First-principles data

wurtzite AlN, Mg substituting for Al neighboring Ca substituting for Al, charge +1, spin 3/2, about Cs symmetry, nucleus: Al with 4 N at 1.86 to 1.89 Å, 1.86 Å from the atom with the most spin, mean of 2 alike / r2SCAN on HSE06 geometries (remark: a state with opposed spins is lower; the ground state is unsure; the isotropic part lacks core polarization) / ²⁷Al Fermi contact coupling A_iso -8.76 MHz / ²⁷Al anisotropic hyperfine constant b (A∥ = a + 2b) 0.22 MHz
alpha-Al2O3 (R-3c, #167), N substituting for O neighboring F substituting for O, charge +1, spin 1/2, about C1 symmetry, nucleus: Al with 5 O at 1.82 to 2.03 Å and 1 N at 2.10 Å, 2.1 Å from the atom with the most spin / HSE06 (remark: the isotropic part lacks core polarization) / ²⁷Al Fermi contact coupling A_iso 7.70 MHz / ²⁷Al anisotropic hyperfine constant b (A∥ = a + 2b) 4.45 MHz